Calculated properties

amorphous SiO2 surface with an OH density of 4.1 nm⁻², bis(2,4-dimethylpentadienyl)ruthenium adsorbed on a full inhibitor layer of acetic acid (bound by AcOH + OH* → C2H3O2* + H2O; 3.4 per nm²), 1.45 nm² cell, gas at 10 Pa by transition-state theory on ωB97M-V//r²SCAN+rVV10 (remark: not checked against measurements; one patch of a glass that a learned potential made; the slab has a lower form; with estimated vibrations) => log10 of the equilibrium fractional coverage by the intact molecule at 250 °C, ignoring reactions -7.5
underdense amorphous InGaZnO4 of density 4.75 g/cm³, Zn atom (bonded to 4 O at 1.89 to 1.96 Å), defect-free, quenched sample 8 by r²SCAN with semicore states (remark: such values missed their lab check; a learned potential made the glass) => ⁶⁷Zn NMR quadrupolar coupling parameter C_Q 14.2 MHz
reaction Ru(acac)3(g) + 9/2 N2H4(g) → Ru(s) + 9 HCN(g) + 6 CO(g) + 15 H2(g), acac: acetylacetonate by ωB97M(2) with measured sublimation enthalpies (remark: the same calculation in ωB97M-V missed its lab check) => heat of reaction at 298 K (ΔH) 12.64 eV